* orthorhombic Pd3Se (Immm, orthorhombic): r2SCAN R(450 nm) 58 %, R(550 nm) 56 %, R(633 nm) 54 %, R(650 nm) 54 %
* orthorhombic AlCu2Pd3 (Cmmm, orthorhombic): r2SCAN R(450 nm) 51 %, R(550 nm) 59 %, R(633 nm) 64 %, R(650 nm) 65 %
* cubic ZnRuY2 (Fm-3m, cubic): r2SCAN R(450 nm) 49 %, R(550 nm) 44 %, R(633 nm) 46 %, R(650 nm) 45 %
* tetragonal Pt2La2Te (I4/mmm, tetragonal): r2SCAN+rVV10 R(450 nm) 38 %, R(550 nm) 44 %, R(633 nm) 47 %, R(650 nm) 48 %
* La2Ni2Cu (P4/mbm): r2SCAN R(450 nm) 56 %, R(550 nm) 59 %, R(633 nm) 61 %, R(650 nm) 61 %
* tetragonal Au2AgCu (P4/mmm, tetragonal): r2SCAN R(450 nm) 48 %, R(550 nm) 64 %, R(633 nm) 82 %, R(650 nm) 85 %
* orthorhombic AgPd3S (Pma2, orthorhombic): r2SCAN R(450 nm) 41 %, R(550 nm) 43 %, R(633 nm) 45 %, R(650 nm) 46 %
* orthorhombic Al2MgLa2 (Cmmm, orthorhombic): r2SCAN R(450 nm) 55 %, R(550 nm) 57 %, R(633 nm) 58 %, R(650 nm) 58 %
* La2AgAu (Pmn21): r2SCAN R(450 nm) 46 %, R(550 nm) 55 %, R(633 nm) 62 %, R(650 nm) 62 %
* triclinic RhSi4As4 (P1, triclinic): r2SCAN R(450 nm) 45 %, R(550 nm) 41 %, R(633 nm) 33 %, R(650 nm) 32 %
* rhombohedral CdHg4Sc3 (R-3m, rhombohedral): r2SCAN R(450 nm) 51 %, R(550 nm) 54 %, R(633 nm) 56 %, R(650 nm) 56 %
* cubic Cd8Pt4Ca3 (Fm-3m, cubic): r2SCAN R(450 nm) 44 %, R(550 nm) 63 %, R(633 nm) 66 %, R(650 nm) 66 %
* monoclinic TaP4 (C2/c, monoclinic): r2SCAN R(450 nm) 40 %, R(550 nm) 44 %, R(633 nm) 43 %, R(650 nm) 43 %
* orthorhombic In4Mg3Sr2 (Cmce, orthorhombic): r2SCAN R(450 nm) 63 %, R(550 nm) 66 %, R(633 nm) 69 %, R(650 nm) 70 %
* Sc3Ag2Sn (Cmmm): r2SCAN R(450 nm) 40 %, R(550 nm) 45 %, R(633 nm) 46 %, R(650 nm) 47 %
* orthorhombic Nb5Ta7 (Immm, orthorhombic): r2SCAN R(450 nm) 47 %, R(550 nm) 42 %, R(633 nm) 49 %, R(650 nm) 54 %
* tetragonal Ir2NiTa (P4/mmm, tetragonal): r2SCAN R(450 nm) 64 %, R(550 nm) 59 %, R(633 nm) 59 %, R(650 nm) 58 %
* cubic Ga6Mg23 (Fm-3m, cubic): r2SCAN R(450 nm) 79 %, R(550 nm) 78 %, R(633 nm) 78 %, R(650 nm) 77 %
* monoclinic Pd8NbMg2 (C2/m, monoclinic): r2SCAN R(450 nm) 64 %, R(550 nm) 65 %, R(633 nm) 62 %, R(650 nm) 62 %
* rhombohedral ZnIrRhBa (R3m, rhombohedral): r2SCAN R(450 nm) 46 %, R(550 nm) 48 %, R(633 nm) 48 %, R(650 nm) 48 %
* tetragonal RuZrHf2 (P4/mmm, tetragonal): r2SCAN R(450 nm) 51 %, R(550 nm) 53 %, R(633 nm) 55 %, R(650 nm) 55 %
* tetragonal Zn4ScSr3 (P4/mmm, tetragonal): r2SCAN R(450 nm) 53 %, R(550 nm) 51 %, R(633 nm) 53 %, R(650 nm) 54 %
* hexagonal SnAlSc4N2 (P-6m2, hexagonal): r2SCAN R(450 nm) 46 %, R(550 nm) 49 %, R(633 nm) 50 %, R(650 nm) 51 %
* Y2PtAgGa4 (Amm2): r2SCAN R(450 nm) 50 %, R(550 nm) 53 %, R(633 nm) 54 %, R(650 nm) 55 %
* cubic GaAgMgY (F-43m, cubic): r2SCAN R(450 nm) 56 %, R(550 nm) 51 %, R(633 nm) 51 %, R(650 nm) 52 %
* CaGa (Cmcm): r2SCAN R(450 nm) 51 %, R(550 nm) 54 %, R(633 nm) 62 %, R(650 nm) 63 %
* orthorhombic ZnMg4Y (Pmma, orthorhombic): r2SCAN R(450 nm) 72 %, R(550 nm) 69 %, R(633 nm) 71 %, R(650 nm) 70 %
* hexagonal Pt3Nb5O (P63/mcm, hexagonal): r2SCAN R(450 nm) 51 %, R(550 nm) 57 %, R(633 nm) 56 %, R(650 nm) 56 %
* tetragonal zirconium diarsenide (P4/nmm, tetragonal): r2SCAN R(450 nm) 53 %, R(550 nm) 55 %, R(633 nm) 57 %, R(650 nm) 56 %
* YScNi2 (P4/mmm): r2SCAN R(450 nm) 42 %, R(550 nm) 40 %, R(633 nm) 44 %, R(650 nm) 46 %
* trigonal Zn6MgCa2 (P-3m1, trigonal): r2SCAN R(450 nm) 72 %, R(550 nm) 81 %, R(633 nm) 83 %, R(650 nm) 83 %
* AlSnS2 (P3m1): r2SCAN+rVV10 R(450 nm) 28 %, R(550 nm) 39 %, R(633 nm) 43 %, R(650 nm) 45 %